We ran DFT-PBEsol on monoclinic Ga2HfMoO8 (space group Cm) (remark: doubtful) and found that its effective mass of electrons is 2.35 m_0.

When monoclinic ScInGa2Al4O12 (space group Pm) is calculated with mBJ, the effective mass of electrons is 0.48 m_0.

We ran GLLB-SC on tetragonal ordered Mg0.5Hg0.5S (space group P-4m2) and found that its effective mass of electrons is 0.21 m_0.

We ran PBE+D3(BJ) on a freestanding sheet of tetragonal Bi2OS2 (space group P4/nmm) (1-layer) and found that its effective mass of electrons is 0.14 m_0.

We ran DFT (LDA) on In2Ga3AlAsP5 (space group P1) and found that its effective mass of electrons is 0.10 m_0.

When monoclinic ordered MoS1.5Se0.5 (space group Pm) is calculated with r²SCAN+D3(BJ), the effective mass of electrons is 0.68 m_0.

We ran DFT-PBE on YNbO4 (space group P2/c) and found that its effective mass of electrons is 1.94 m_0.

When In3AlO6 (space group R3) is calculated with r²SCAN+rVV10, the effective mass of electrons is 0.24 m_0.